| Formula | Symmetry | Theory | Result |
|---|---|---|---|
| orthorhombic Au2GaSn | Pmmn | DFT-r2SCAN | field gradient Vzz (Au) -13.2 ×10²¹ V/m²; field gradient's asymmetry (Au) 0.08; quadrupole coupling size (Au) 174 MHz; highest NQR line (Au) 87.3 MHz |
| orthorhombic V2Ni3Pd | Pmm2 | r2SCAN+SOC | magnetic anisotropy constant 0.0024 MJ/m³; magnetic anisotropy energy 0.0011 meV per magnetic atom |